Calculated properties

r2SCAN run on triclinic KCuCl2F (P-1) finished: volume = 22.0 Å³ per atom
r2SCAN run on hexagonal Sc10Mg2Co7B16 (P6/mmm) finished: volume = 11.5 Å³ per atom
r2SCAN run on trigonal LaHf4Mo2 (P3) finished: volume = 22.1 Å³ per atom
r2SCAN run on hexagonal TiMnAs (P-62m) finished: volume = 14.7 Å³ per atom